SrCaInN (space group Cmcm), (001) surface, 14.8 Å film | GGA-PBEsol | mean density of states in a window of roughly ±0.2 eV centred on E$_{F}$: 0.395 states/eV per atom
MnWN2 (space group P63/mmc) | GGA-PBEsol | mean density of states in a window of roughly ±0.4 eV centred on E$_{F}$: 0.432 states/eV per atom | near-E$_{F}$ spin polarization: -6.15 % | largest single-site spin moment (m$_{max}$): 2.225 μB
monoclinic InAg$_{3}$ (space group C2/m, no. 12), neutral vacant Ag site (VAg) (site 3 of 3), 32-atom cell, In-rich growth conditions | GGA-PBEsol | ΔE$_{f}$: 0.58 eV
NiGa3 (space group P42/mnm) | GGA-PBEsol | heat of formation: -0.22 eV atom⁻¹
orthorhombic SiO$_{2}$ (silicon dioxide) (space group P2$_{1}$2$_{1}$2$_{1}$, no. 19) | r2SCANh | computed largest E$_{g}$ near the Fermi energy: 7.266 eV | computed energy gap between occupied and unoccupied states: 7.266 eV; vs measured: SiO2 (phase not stated): band gap 9.0 eV (indirect)
orthorhombic AlGa$_{2}$N$_{2}$P (space group Imm2, no. 44) | HSE | a-axis lattice constant: 3.388 angstrom | lattice parameter b: 10.13 angstrom | c-axis length: 4.789 angstrom
tetragonal ZnCu$_{6}$Pt (space group P4/mmm, no. 123), neutral Zn-on-Cu antisite (ZnCu) (site 1 of 2), 32-atom supercell | r²SCAN | mean density of states in a window of roughly ±0.4 eV centred on E$_{F}$: 0.274 states/eV per atom
monoclinic Al$_{4}$GaB$_{3}$P$_{8}$ (space group Cm, no. 8), Si-for-P substitution (SiP) (site 6 of 6), with 12.5% silicon | r2SCAN+D3(BJ) | computed largest E$_{g}$ near the Fermi energy: 0.898 eV | computed energy gap between occupied and unoccupied states: 0.000 eV